r2SCAN (our DFT code) run on oxygen on the (0001) face of zinc subjected to +6% strain (remark: may be unconverged) finished: work function change at 1/4 ML = 0.48 eV
r2SCAN (our DFT code, on a learned potential's structure) run on Σ5(210) grain boundary in Cu with S in hole 1 and its roomy atom taken out and its tight atom taken out finished: specific resistance = 1.496 fΩ m²
PET-MAD (a learned potential) run on O adlayer on a monolayer Pd film atop Ir on Pt(111) under an imposed strain of +2.5% finished: O adatom adsorption energy (1/4 ML) = -2.27 eV, energy of adsorption of additional oxygen from 1/4 up to 1/2 monolayer coverage = -1.69 eV, adsorption energy of oxygen on increasing the coverage from 1/2 to 1 ML = -0.618 eV, perpendicular stretch frequency ν⊥ of O adatoms at 1/4 ML = 430 cm⁻¹
PET-MAD (a learned potential) run on a (11-24) grain boundary in Ru with F in hole 1 and B in hole 2 finished: grain boundary segregation energy per defect = -1.61 eV, γGB = 0.1 J/m², grain-boundary free volume = 0.679 Å
a tunnelling model on HSE06 (our DFT code, unrelaxed) run on carbon impurity occupying germanium site 5 in plane 2, surrounded by 3 Ge and 1 Si, at an amorphous Ti0.50(Si,Ge)0.50 contact on Si0.5Ge0.5 (wide sample 9) finished: decimal logarithm of the specific contact resistivity in ohm cm² = -8.51
LDA (SIESTA, unrelaxed, minimal basis) run on (21-30) ruthenium grain boundary containing a substitutional carbon impurity at its spacious site finished: specific resistance = 0.5326 fΩ m²
LDA (SIESTA, on a learned potential's structure, basis: double-ζ polarised, transmission mesh ang: 130) run on a (10-11) grain boundary in Ru with O in hole 1, in a 2-fold cell finished: specific resistance = 0.5628 fΩ m²
DFT-HSE06 run on Ge hopping along Si³⁺-Si³⁺-O in amorphous SiO2 with an oxygen vacancy (entry 5: Si-Si 2.32 Å, Si-O-Si 148°) finished: formation energy with respect to the atom in crystalline silicon = 3.26 eV, reaction energy of the hop = 1.13 eV
PET-MAD (a learned potential) run on Tl migration along S_O-Si⁴⁺-O at the Si(110)/SiO2 interface under -1.2% strain (model A, around site 17, Si-O-Si angles 135° and 117°) finished: formation energy with respect to the atom in crystalline silicon = 3.85 eV, reaction energy of the hop = 0.884 eV
r2SCAN (CP2K, on a learned potential's structure) run on As migration along the Si⁰-Si²⁺-O path at the Si(001)/SiO2 interface under -1.2% strain (model B, entry 21, Si-Si bond length 2.35 Å, Si-O-Si bond angle 142°) finished: reaction energy of the hop = 1.14 eV, diffusion barrier = 2.57 eV
the mean of r2SCAN and BEEF-vdW run on O adsorbed on monolayer Mo on W(110) after exposure to 3 L of O2 at 350 K finished: adsorption energy of the last O atoms added = -4.02 eV, average adsorption energy E_ads per oxygen adatom = -4.23 eV
a tunnelling model on r2SCAN (our DFT code, on VASP's structure) run on B-for-Si substitution at plane 3, site 1 (4-fold coordinated by Si) in a-Ti0.50Si0.50-on-Si contact sample 26 finished: decimal logarithm of the specific contact resistivity in ohm cm² = -8.98
PET-MAD (a learned potential, unrelaxed) run on As for Si in plane 1 (site 3, with 2 Ti, 1 Ge and 2 Si as neighbours) at a contact of amorphous Ti0.62(Si,Ge)0.38 on Si0.5Ge0.5, sample 1 finished: E_seg relative to the bulk = -0.598 eV
HSE06 (CP2K, on a learned potential's structure) run on Si⁰–Si³⁺–O pathway for silicon migration in model A of the Si(110)–SiO2 interface (case 8: r_Si–Si = 2.34 Å, θ_Si–O–Si = 134°) finished: formation energy with respect to the atom in crystalline silicon = 4.07 eV, reaction energy of the hop = -0.742 eV
r2SCAN (VASP) run on O2/Be(0001) (strain ε = +2%, θO = 1/2 ML) finished: barrier to O2 dissociation = 0.00 eV, reaction energy for dissociative O2 adsorption = -12.7 eV, WF before O2 adsorption = 4.53 eV
PET-MAD (a learned potential) run on Te hopping along O-Si⁴⁺-CH2(for O) in amorphous SiO2, model E (around 31: Si-O-Si 120° and 120°) finished: formation energy with respect to the atom in crystalline silicon = 1.61 eV, diffusion barrier = 1.21 eV
the mean of r2SCAN and BEEF-vdW run on O adlayer on a monolayer Ni film atop Rh on Cu(111) under an imposed strain of +1.4% finished: O adatom adsorption energy (1/4 ML) = -2.50 eV, energy of adsorption of additional oxygen from 1/4 up to 1/2 monolayer coverage = -1.83 eV, adsorption energy of oxygen on increasing the coverage from 1/2 to 1 ML = -0.392 eV, work function change at 1/4 ML = 0.88 eV, perpendicular stretch frequency ν⊥ of O adatoms at 1/4 ML = 467 cm⁻¹, energy of interchanging the first and second layers of the O-covered surface = 0.30 eV/atom
PET-MAD (a learned potential) run on (11-22) grain boundary in ruthenium with sulfur occupying interstice 2 and replacing the host atom at the compressed site finished: grain boundary segregation energy per defect = -0.464 eV, grain-boundary free volume = 1.33 Å
PET-MAD (a learned potential, unrelaxed) run on Se for Si in the film (site 4, with 6 Ti and 1 Si as neighbours) at a contact of amorphous Ti0.50Si0.50 on Si, sample 6 finished: E_seg relative to the bulk = -2.33 eV
the mean of r2SCAN and BEEF-vdW run on O2 on Pt(111) capped with one atomic layer of Ru at 1/4 ML O coverage (remark: may be unconverged) finished: WF before O2 adsorption = 5.41 eV
a tunnelling model on HSE06 (VASP, unrelaxed) run on P-on-Si defect in atomic layer 5 (site 3, next to 4 Si atoms) of the Si/amorphous Ti0.50Si0.50 junction, wide sample 3 finished: decimal logarithm of the specific contact resistivity in ohm cm² = -9.46
PET-MAD (a learned potential) run on oxygen on a monolayer of Ni on Ag(111) at -4% strain finished: O adatom adsorption energy (1/4 ML) = -4.59 eV, energy of adsorption of additional oxygen from 1/4 up to 1/2 monolayer coverage = -3.87 eV, adsorption energy of oxygen on increasing the coverage from 1/2 to 1 ML = -2.38 eV, perpendicular stretch frequency ν⊥ of O adatoms at 1/4 ML = 353 cm⁻¹
r2SCAN (VASP, relaxed) run on Cs hopping along NH(for O)-Si⁴⁺-O in amorphous SiO2, model A (around 116: Si-O-Si 154° and 141°) finished: reaction energy of the hop = 1.28 eV, diffusion barrier = 2.89 eV
r2SCAN (VASP) run on oxygen on the (111) face of lead subjected to +4% strain finished: O adatom adsorption energy (1/4 ML) = -1.58 eV, work function change at 1/4 ML = -0.16 eV, perpendicular stretch frequency ν⊥ of O adatoms at 1/4 ML = 127 cm⁻¹
r2SCAN (VASP, relaxed) run on As substituting for Si in atomic layer 1 of the interface between amorphous Ti0.62Si0.38 and Si (site 3, coordinated by 4 Ti and 3 Si, sample 2) finished: E_seg relative to the bulk = -0.814 eV, electron injection barrier shift = -0.129 eV, volume increase due to the dopant = -1.32 Å^3
r2SCAN (VASP, relaxed) run on Al for Si in plane 4 (site 8, with 4 Si as neighbours) at a contact of amorphous Ti0.50Si0.50 on Si, wide sample 7 finished: E_seg relative to the bulk = -0.599 eV, electron injection barrier shift = 0.367 eV, volume increase due to the dopant = 2.28 Å^3
PET-MAD (a learned potential) run on Σ27(115) rhodium grain boundary with sulfur segregated to interstitial position 1 and fluorine to both interstitial position 2 and the spacious substitutional position finished: grain boundary segregation energy per defect = -2.11 eV, γGB = -4.13 J/m², grain-boundary free volume = 1.85 Å
LDA (CP2K, unrelaxed, basis: double-ζ polarised, mesh ang: 28, reach ang: 12, transmission mesh ang: 130) run on Σ3(112) Mo GB with C inserted in cavity 1 finished: specific resistance = 1.001 fΩ m²
PET-OMATPES (a learned potential) run on Σ19(331) grain boundary in Co, second form, with S in hole 1 and B in hole 3 finished: grain boundary segregation energy per defect = -1.90 eV, γGB = -0.624 J/m², grain-boundary free volume = 0.681 Å
DFT-r2SCAN run on substitutional Se on Si site 19, coordinated by 7 Ti, 1 Ge and 1 Si, in the amorphous layer at the Ti0.50(Si,Ge)0.50/Si0.5Ge0.5 interface (wide sample 2) finished: volume increase due to the dopant = 3.72 Å^3, residual energy (dopant removed) = 0.00037 eV, size of the volume change retained after the dopant is taken out = 0.057 Å^3
PET-MAD (a learned potential) run on Σ5(310) grain boundary in Cu with C at interstitial site 2, substitutional C at the expanded site and substitutional S at the compressed site finished: grain boundary segregation energy per defect = -0.923 eV, grain-boundary free volume = 1.97 Å
PET-MAD (a learned potential) run on O2/Ru(0001) (strain ε = -3%, θO = 3/4 ML) finished: barrier to O2 dissociation = 0.00 eV, reaction energy for dissociative O2 adsorption = -3.84 eV